Simulation summary

PBEsol predicts that Hf2ZrVN4 (P4mm) (remark: not the ground state) has a lowest optical phonon at the zone centre (negative if imaginary) of 105.1 cm⁻¹.
r2SCAN gives VW3Si2C6 (P3m1) (at 5 GPa) a lowest optical phonon at the zone centre (negative if imaginary) of 36.88 cm⁻¹.
rVV10 gives AgBS2 (C2/c) a lowest optical phonon at the zone centre (negative if imaginary) of 46.92 cm⁻¹.
PBEsol predicts that InSb (indium antimonide) (+3.6% uniaxial strain along [110], other dimensions held) has a lowest optical phonon at the zone centre (negative if imaginary) of 163.7 cm⁻¹.
MACE-MPA-0 (machine-learned potential) gives AlGaZnSc (Pmmm) a lowest optical phonon at the zone centre (negative if imaginary) of 117.3 cm⁻¹.
r2SCAN predicts that In4NP2As (R3m) (at 6 GPa) has a lowest optical phonon at the zone centre (negative if imaginary) of 30.87 cm⁻¹.
PBEsol gives Cu2ZnPbSe4 (I-4) a lowest optical phonon at the zone centre (negative if imaginary) of 55.71 cm⁻¹.
AM05 gives Al3Co (P4/mmm) a lowest optical phonon at the zone centre (negative if imaginary) of 114.1 cm⁻¹.